r²SCAN+SOC run on PbSn2Se2Te (P21), Au substituting for Sn, 1 in 8 finished: theoretical largest spacing between adjacent energy levels near the Fermi level = 0.294 eV, theoretical HOMO-LUMO energy gap ΔEHL = 0.000 eV
r2SCAN run on Co2MoSi3 (R3m), Ge substituting for Si (site 1 of 3), 1 in 12 finished: substitutional energy = 0.60 eV
HSE06 run on Fe₃Co (P4/nmm, #129), (100) face, d_slab = 8.4 Å (remark: doubtful: it includes the strain energy of another functional's geometry) finished: surface energy γ = 2.30 J m-2
r2SCAN run on MoB₃ (R3̄m, #166), Ga dopant on a B site, 1 in every 24 substituted finished: mean density of states in a window of roughly ±0.4 eV centred on EF = 0.132 states/eV per atom
r2SCAN run on YPt6B2 (P6/mmm) finished: mean density of states in a window of roughly ±0.4 eV centred on EF = 0.291 states/eV per atom
PBEsol run on NaGdSe₂ (R3̄m, #166), (112̄0) face, d_slab = 4.1 Å finished: maximum local spin moment = 6.945 μ_B
SCAN+rVV10 run on Pb5Sn3S8 (Pmm2) (remark: doubtful: it includes the strain energy of another functional's geometry) finished: ΔEf = -0.54 eV/atom
r2SCAN run on In5AsSb4 (I-4), (100) surface, 10.2 Å film (remark: doubtful: the cells may differ in a second way, such as a distortion that only some of them made, so their differences needn't come from the stated change) finished: E_vac − E_VBM = 4.94 eV
LC-ωPBE run on ReI₃ (P2₁/m, #11), Mo dopant on a Re site (7-fold site), 1 in every 6 substituted finished: net μ_spin per cell = 1 μ_B
HSE06 run on Sr2PbGe2 (Cmmm), (100) surface, 8.1 Å film finished: work function = 3.16 eV
HSE06 run on W₄Mo₃ (C2/m, #12), (001) face, d_slab = 15.6 Å (remark: doubtful: it includes the strain energy of another functional's geometry) finished: surface energy γ = 4.23 J m-2
r²SCAN+SOC run on TaNb2WS8 (P-6m2), neutral Ta vacancy, 48-atom cell finished: mean density of states in a window of roughly ±0.4 eV centred on EF = 0.493 states/eV per atom
HSE06 run on CoNi₂Zn (I4/mmm, #139), (100) face, d_slab = 3.5 Å (remark: doubtful: the cells may be in different spin or electronic states, so their differences needn't come from the stated change) finished: work function = 4.27 eV
HISS run on Pt3TeS4Se, sheet (remark: doubtful) finished: E_vac − E_VBM = 6.24 eV
HSE06 run on InTeS₂ (R3̄m, #166), (101̄0) face, d_slab = 6.5 Å finished: work function = 5.27 eV
HSE06 run on KLaFe₂O₆ (P4/mmm, #123), neutral antisite La on the K sublattice, relative to the pure elements, supercell of 40 atoms (remark: doubtful: it includes the strain energy of another functional's geometry) finished: formation energy E_f = -7.83 eV
r²SCAN+rVV10 run on Sn₃Br₂I₄ (P3̄m1, #164), Se dopant on a Br site, dopant: Se, 25% finished: lattice parameter along the a axis = 4.344 Å, unit cell dimension c = 20.56 Å, ⟨dNN⟩ (dopant site, 3-fold coordination) = 2.823 Å, per-atom volume change ΔV/V0 = -2.927 %
mBEEF run on Mg₃LaY₂Ir₃ (Amm2, #38), (010) face, d_slab = 6.3 Å finished: work function = 3.25 eV
vdW-DF-cx run on Zn3STe2 (Cc) finished: direction-averaged hole mass mh (harmonic mean) = 0.260 m_0
r2SCAN run on CrNi₄ (I4/m, #87), (100) face, d_slab = 8.3 Å (remark: doubtful) finished: surface energy γ = 3.16 J m-2
PBEsol run on ZrNi₅As (P4/mmm, #123), neutral vacancy on the As sublattice, relative to the pure elements, supercell of 28 atoms finished: formation energy E_f = 2.29 eV
HSE06+D3 run on V₂Se₅ (Pmmn, #59) (remark: doubtful: two programs disagree under rev-vdW-DF2) finished: unit cell dimension c = 6.356 Å
PBEsol run on Ta₄CoSi (P4/mcc, #124), (101) face, d_slab = 3.9 Å finished: mean density of states in a window of roughly ±0.2 eV centred on EF = 1.034 states/eV per atom
r²SCAN+SOC run on TaCuGaAl (Pmmm, #47) finished: mean density of states in a window of roughly ±0.4 eV centred on EF = 0.237 states/eV per atom
HSE12s run on LaAg₃Al₂ (P6/mmm, #191), Au dopant on an Ag site, dopant: Au, 5.56% finished: mean density of states in a window of roughly ±0.4 eV centred on EF = 0.483 states/eV per atom
r2SCAN run on Cs2SbSnH (P-1), neutral Sb interstitial, 30-atom cell finished: net μ_spin per cell = 1 μ_B, maximum local spin moment = 0.186 μ_B
r2SCAN run on Ba₂IrNiZn₆ (R3̄m, #166), (101̄0) face, d_slab = 7.6 Å finished: mean density of states in a window of roughly ±0.2 eV centred on EF = 0.429 states/eV per atom
PBEsol run on Cs₂AuCuSe₂ (C2/m, #12) finished: theoretical largest spacing between adjacent energy levels near the Fermi level = 1.351 eV, theoretical HOMO-LUMO energy gap ΔEHL = 1.351 eV
r2SCAN run on AuAg4Ga (Amm2), Al substituting for Ga, 1 in 6 finished: mean density of states in a window of roughly ±0.4 eV centred on EF = 0.254 states/eV per atom
PBEsol run on MgZn₅B₂N₆ (I4/mmm, #139) finished: reflectivity R(λ = 589 nm) = 19.00 %, index of refraction at 589 nm = 2.538, k at 589 nm = 0.128, index of refraction at 193 nm = 2.478, k at 193 nm = 1.516
r2SCAN run on UNiSb₂ (P4/nmm, #129), (101) face, d_slab = 7.7 Å finished: total magnetic moment per atom = 0.64 μ_B/atom
optB88-vdW run on In2GaSe3 (C2/m), Si substituting for Ga, 1 in 6 (remark: doubtful: it includes the strain energy of another functional's geometry) finished: substitutional energy = 1.50 eV